Calculated properties

crystal  system  theory  remark  thermochemical threshold Eth(0 K) [eV]
the gas-phase dissociative ionization e⁻ + H2O2 → HO2⁺ + H + 2 e⁻  parent molecule: hydrogen peroxide  r2SCAN-D4//ωB97X-D3(BJ)  -  14.49
gas-phase ion-pair formation e⁻ + PMe2(SMe) → PMe(SMe)⁺ + CH3⁻ + e⁻  -  CCSD(T)//ωB97X-D3(BJ)  not checked against measurements  9.94
the gas-phase dissociative electron attachment e⁻ + TiF → Ti⁻ + F  -  B2GP-PLYP-D3(BJ)//ωB97X-D3(BJ)  not checked against measurements  5.82
gas-phase dissociative electron attachment e⁻ + InMe2(SiMe3) → InMe(SiMe3) + CH3⁻  -  ωB97M-V//ωB97X-D3(BJ)  not checked against measurements  2.64
gas-phase dissociative electron attachment e⁻ + mmp → CH3OCH2C(O)CH3 + CH3⁻  parent molecule: 1-methoxy-2-methyl-2-propoxyl radical  r2SCAN-D4//ωB97X-D3(BJ)  not checked against measurements  0.38
gas-phase ion-pair formation e⁻ + ZnCpCl → ZnCp⁺ + Cl⁻ + e⁻  -  B2GP-PLYP-D3(BJ)//ωB97X-D3(BJ)  not checked against measurements  8.32
gas-phase dissociative electron attachment e⁻ + VO(OMe) → VO⁻ + OCH3  -  ωB97M-V//ωB97X-D3(BJ)  not checked against measurements  2.87
gas-phase dissociative ionization e⁻ + Te(SiMe3)2 → Te(SiMe3) + SiMe3⁺ + 2 e⁻  -  ωB97M-V//ωB97X-D3(BJ)  not checked against measurements  9.03
gas-phase ion-pair formation e⁻ + InMe(SMe) → In(SMe)⁺ + CH3⁻ + e⁻  -  ωB97M-V//ωB97X-D3(BJ)  not checked against measurements  8.71
gas-phase dissociative ionization e⁻ + MeC≡CMe → CH3CC⁺ (rearranged) + CH3 + 2 e⁻  parent molecule: 2-butyne  PBE0-D3(BJ)//ωB97X-D3(BJ)  -  14.06
the gas-phase dissociative ionization e⁻ + GeMe(OMe) → GeMe⁺ + OCH3 + 2 e⁻  -  PBE0-D3(BJ)//ωB97X-D3(BJ)  not checked against measurements  10.70
gas-phase ion-pair formation e⁻ + MoO2(OMe) → MoO(OMe)⁺ + O⁻ + e⁻  -  r2SCAN-D4//ωB97X-D3(BJ)  not checked against measurements  12.80
the gas-phase dissociative ionization e⁻ + SiClI3 → SiI3 + Cl⁺ + 2 e⁻  -  B2GP-PLYP-D3(BJ)//ωB97X-D3(BJ)  not checked against measurements  17.09
Br⁻ + MoCl3Br⁺ ion-pair channel of gas-phase MoCl3Br2 under electron impact  -  r2SCAN-D4//ωB97X-D3(BJ)  not checked against measurements  6.64
gas-phase dissociative ionization e⁻ + IrCp(chd) → IrCp⁺ + chd + 2 e⁻  chd: 1,3-cyclohexadiene  ωB97M-V//ωB97X-D3(BJ)  not checked against measurements  11.15
the gas-phase ion-pair formation e⁻ + Mg(NMe2)2 → Mg(NMe2)⁺ + NMe2⁻ + e⁻  -  r2SCAN-D4//ωB97X-D3(BJ)  not checked against measurements; a ground state's spin is unsure  8.87